- clean GaAs(001)-c(4×4)β surface, neutral O atom on As's site, 1.28 nm² slab cell: RPBE//r2SCAN+rVV10 (remark: r2SCAN+rVV10 missed its lab check; includes a rearrangement of the surface) energy change on moving the substituent from the eighth atomic layer to the fourth (negative if favourable) -0.66 eV